Simulation summary

* Ge3Ir4Sb6Te3 (R-3, no. 148), (10-11) surface plane: r²SCAN ionization potential 4.7 eV
* Cs2Ni2O3 (C2/m, no. 12): HSE06 computed band gap E_g 2.8 eV
* MgS4Sn2 (Fd-3m, no. 227): r²SCAN+rVV10 spectral width of the transparent region above the lowest plasmon frequency 1.08 eV, width of the photon-energy interval showing hyperbolic behaviour 0.00 eV, CIE 1976 a,b chroma 13, CIELAB L* 57, CIE a* -1, CIE b* -13
* O6Si2Zr (C2/c, no. 15): r²SCAN magnetic moment 0.0 Bohr magnetons per atom